Calculated properties

| formula | symmetry | theory | result |
|---|---|---|---|
| Pd3Ge | Immm, no. 71 | r2SCAN meta-GGA | L* value 79; a* coordinate in CIELAB color space 2; colour coordinate b* 11; C* (CIELAB color) 11 |
| Rb3Ag2Cl5 | Immm, no. 71 | r2SCAN+rVV10 | calculated energy gap 2.63 eV |
| Ra2GdCu2CoO7 | Pmmm, no. 47 | HSE06 hybrid DFT | calculated smallest direct gap 1.67 eV |
| RbAgAc2F8 | Pmmm | r2SCAN meta-GGA | EFG tensor eigenvalue Vzz for Rb -2.16 ×10²¹ V/m²; Rb-site field-gradient asymmetry parameter 0.23; magnitude of the Rb quadrupole coupling constant 6.96 MHz; highest NQR transition frequency for Rb 3.51 MHz; EFG tensor eigenvalue Vzz for Ag -1.98 ×10²¹ V/m²; Ag-site field-gradient asymmetry parameter 0.35 |